Calculated properties

Crystal  Case  Method  Remark  Stable charge across the gap of monolayer MoS2 [e]
O vacancy near the interface of amorphous SiO2 on one-layer MoS2  a-SiO2 side, 6.5 Å from interface 2, site with 2 Si nearest neighbors  r2SCAN+rVV10  one site in one model; shallow levels aren't counted  0.00